Simulation summary

formula; case; theory; remark; I_IR per cell (E ⊥ surface) [km/mol]
otherwise hydrogen-covered silicon (110) face; "band of the Si-H stretch of SiH bonded to three Si (the lower in wavenumber of 2 such; one mode per cell) at the reacting site after the step GaCl3(g) → GaCl2* + Cl* (at two bonded surface atoms (bare Si and bare Si)), simulation cell of 1.3 nm²"; r²SCAN+rVV10; "not checked against measurements; the product may have lower forms"; 6.4
OH-terminated α-cristobalite SiO2(101) with 4.9 single Si-OH groups per nm²; band of the bend of OH bonded to Ru and Si (one mode per cell) at the reacting site after the step O-Ru(C5H5)(CO)2* + H2O → O-Ru(OH)(CO)2* + CpH (earlier: RuCpEt(CO)2 binds at O-H and loses Et as C2H6), simulation cell of 1.6 nm²; DFT (PBEsol); "not checked against measurements; the product may have lower forms"; 38